Si, substitutional Se paired with substitutional Se, charge +1, spin 1/2, about D3d symmetry, nucleus: Si with 4 Si at 2.35 to 2.37 Å, 3.74 Å from the atom with the most spin, mean of 12 alike by PBEsol on HSE06 geometries (remark: probably depends on the cell's size; sensitive to the k-mesh; the isotropic part lacks core polarization) → isotropic ²⁹Si hyperfine coupling a -10.8 MHz, axial ²⁹Si hyperfine coupling b (A∥ = a + 2b) -0.44 MHz
4H-SiC, interstitial O atom paired with a Mg-for-Si substitution, 4H polytype, charge +1, spin 1/2, on the quasi-cubic site of Si, about C1 symmetry, nucleus: Si with 4 C at 1.86 to 1.88 Å, 1.86 Å from the atom with the most spin, the lower in isotropic coupling's size of 2 such by r2SCAN on HSE06 geometries (remark: the isotropic part lacks core polarization) → isotropic ²⁹Si hyperfine coupling a 26.0 MHz, axial ²⁹Si hyperfine coupling b (A∥ = a + 2b) 0.70 MHz
alpha-quartz SiO2 (P3221), Hf on Si's site next to Mg on Si's site, charge -1, spin 1/2, about C1 symmetry, nucleus: Si with 4 O at 1.58 to 1.62 Å, 4.99 Å from the atom with the most spin by PBEsol on HSE06 geometries (remark: HSE06, which gave the structure, may spread the hole too far; the isotropic part lacks core polarization) → isotropic ²⁹Si hyperfine coupling a -0.61 MHz, axial ²⁹Si hyperfine coupling b (A∥ = a + 2b) -0.26 MHz